cubic TiCu5 [F-43m]
functional: r²SCAN
room-temperature resistivity: 70 μΩ-cm

CaSrGaSi [Amm2]
functional: GGA-PBEsol
room-temperature resistivity: 52 μΩ-cm

ZrNbB4 [Pmma], 2 + 2 superlattice
functional: r²SCAN
room-temperature resistivity: 14 μΩ-cm

tetragonal IrPt3 [I4/mmm]
functional: GGA-PBEsol
room-temperature resistivity: 13 μΩ-cm